{"compound": "ordered Sn0.25Ge0.75", "space_group": "P3m1, #156", "system": "-0.8% biaxial strain in the (0001) plane", "method": "PBEsol+SOC", "atomic volume [Å3/atom]": 25.6}
{"compound": "In6Se7", "space_group": "P2_1/m, #11", "system": "+1.6% biaxial strain in the (001) plane", "expt.": "unstrained In6Se7 (monoclinic, In6Te7 type, P21/m): band gap 0.34 eV (indirect)", "method": "r2SCANh", "remark": "doubtful", "theoretical energy band gap [eV]": 0.77}
{"compound": "Ge2Si3C3Sn2", "space_group": "R3m, #160", "system": "+0.8% biaxial strain in the (0001) plane", "method": "DFT-PBE", "DOS within ~0.2 eV of EF [states/eV per atom]": 0.109, "energy difference ΔE with respect to the unstrained lattice [meV per atom]": 1.502, "average in-plane stress (tensile positive) [GPa]": 1.760}
{"compound": "Al2GaScO6", "space_group": "Cm, #8", "method": "DFT-PBEsol", "mass per unit volume [g/cm3]": 4.163, "mean nearest-neighbour (NN) spacing [angstrom]": 1.840, "unit-cell edge length a [angstrom]": 12.27, "b lattice parameter [angstrom]": 3.048, "c lattice constant [angstrom]": 5.796, "interaxial angle β in the conventional cell [degrees]": 103.2}